formula, symmetry, system, theory, remark, result
orthorhombic tridymite (SiO2), C2221, -2% biaxial strain in the (100) plane, HSE06, -, maximum first-shell bond length around silicon 1.612 angstrom; lattice strain Δd/d0 of the (100) planes -0.971 %
orthorhombic Si7C, Pmm2, -1.6% uniaxial strain along [100], r²SCAN, -, maximum first-shell bond length around silicon 2.402 angstrom; average transverse strain 0.275 %
orthorhombic SnSi3, Pmma, -1% uniaxial strain along [001], r²SCAN, -, maximum first-shell bond length around silicon 2.549 angstrom; average transverse strain 0.299 %
orthorhombic Si2N2O (disilicon dinitride oxide), Cmc21, -0.8% biaxial strain in the (100) plane, r²SCAN, -, maximum first-shell bond length around silicon 1.724 angstrom; lattice strain Δd/d0 of the (100) planes 0.311 %
orthorhombic CaLaNi2Si4, Amm2, +2% biaxial strain in the (100) plane, r²SCAN, -, maximum first-shell bond length around silicon 2.452 angstrom; lattice strain Δd/d0 of the (100) planes -1.202 %
monoclinic Si3C2, Cm, +0.8% biaxial strain in the (001) plane, r²SCAN, -, maximum first-shell bond length around silicon 2.355 angstrom; lattice strain Δd/d0 of the (001) planes -0.572 %
open-framework silicon (Si24), -, -, HSE06, -, maximum first-shell bond length around silicon 2.375 angstrom
orthorhombic Na2ZnSiS2Se2, Fmm2, -, r²SCAN, -, maximum first-shell bond length around silicon 2.277 angstrom
Ag2CdSiS4, Pmn21, +2.4% biaxial strain in the (010) plane, r²SCAN, -, maximum first-shell bond length around silicon 2.153 angstrom; lattice strain Δd/d0 of the (010) planes -2.879 %
triclinic MgZnSi2Sb3P, P1, +0.8% uniaxial strain along [001], HSE06, -, maximum first-shell bond length around silicon 2.600 angstrom; average transverse strain -0.204 %
orthorhombic Ti2Rh4SiGe, Cmmm, +0.75% biaxial strain in the (001) plane, PBEsol, -, maximum first-shell bond length around silicon 2.794 angstrom; lattice strain Δd/d0 of the (001) planes -0.424 %
monoclinic MoTiSiGe3, C2, -1.5% biaxial strain in the (010) plane, r²SCAN, -, maximum first-shell bond length around silicon 3.336 angstrom; lattice strain Δd/d0 of the (010) planes 1.577 %
orthorhombic Si3C, Imm2, -1.5% biaxial strain in the (001) plane, r²SCAN, -, maximum first-shell bond length around silicon 2.286 angstrom; lattice strain Δd/d0 of the (001) planes 0.656 %
orthorhombic TiSi3C4, Amm2, +0.75% uniaxial strain along [010], r²SCAN, -, maximum first-shell bond length around silicon 1.943 angstrom; average transverse strain -0.187 %
orthorhombic GeSi3, Cmcm, -0.75% biaxial strain in the (001) plane, r²SCAN, -, maximum first-shell bond length around silicon 2.390 angstrom; lattice strain Δd/d0 of the (001) planes 0.355 %
monoclinic Si2GeSn, Cm, -1.5% uniaxial strain along [010], r²SCAN, -, maximum first-shell bond length around silicon 2.577 angstrom; average transverse strain 0.288 %
FeB-type hafnium monosilicide, -, at 2.5 GPa, r²SCAN, -, maximum first-shell bond length around silicon 2.863 angstrom; volumetric change -1.515 %
C54 titanium disilicide, -, -2.4% uniaxial strain along [100], r²SCAN, -, maximum first-shell bond length around silicon 2.785 angstrom; average transverse strain 0.318 %
monoclinic Cu2CdSiS2Te2, C2, -1% uniaxial strain along [001], HSE06, -, maximum first-shell bond length around silicon 2.161 angstrom; average transverse strain 0.381 %
orthorhombic SiS2, Ibam, +3% uniaxial strain along [100], HSE06+D3, -, maximum first-shell bond length around silicon 2.126 angstrom
monoclinic ZnSiPSb, Cc, +1.5% biaxial strain in the (001) plane, r²SCAN, -, maximum first-shell bond length around silicon 2.587 angstrom; lattice strain Δd/d0 of the (001) planes -1.440 %
orthorhombic GeSi7, Pmm2, -, r²SCAN, -, maximum first-shell bond length around silicon 2.398 angstrom
orthorhombic Mg2SiO4 (magnesium orthosilicate), Cmc21, at 15 GPa, r²SCAN, -, maximum first-shell bond length around silicon 1.839 angstrom; volumetric change -6.482 %
monoclinic Zr2CoSi2, C2/m, -2% uniaxial strain along [100], r²SCAN, -, maximum first-shell bond length around silicon 2.839 angstrom; average transverse strain 0.554 %
orthorhombic SiGe, Fmmm, -1% biaxial strain in the (001) plane, r²SCAN, -, maximum first-shell bond length around silicon 2.419 angstrom; lattice strain Δd/d0 of the (001) planes 0.709 %
orthorhombic CrSi2 (chromium disilicide), Fddd, +3% biaxial strain in the (001) plane, HSE06, -, maximum first-shell bond length around silicon 2.617 angstrom; lattice strain Δd/d0 of the (001) planes -2.529 %
orthorhombic GeSiO4, Cmmm, at 6 GPa, r²SCAN, -, maximum first-shell bond length around silicon 1.787 angstrom; volumetric change -2.034 %
orthorhombic Si4CGe3, Amm2, at 3 GPa, r²SCAN, -, maximum first-shell bond length around silicon 2.345 angstrom; volumetric change -2.912 %
Mg4Si3GeN8, P1, +2.4% uniaxial strain along [010], r²SCAN, -, maximum first-shell bond length around silicon 1.782 angstrom; average transverse strain -0.613 %
orthorhombic Hf2PdSi2, Immm, at 3 GPa, r²SCAN, -, maximum first-shell bond length around silicon 2.412 angstrom; volumetric change -1.677 %
orthorhombic CuSiO3 (copper metasilicate), Pmma, -3% uniaxial strain along [010], r2SCAN+D3(BJ), not the ground state, maximum first-shell bond length around silicon 1.646 angstrom; average transverse strain 0.746 %
SiC, Imm2, -, r²SCAN, -, maximum first-shell bond length around silicon 1.954 angstrom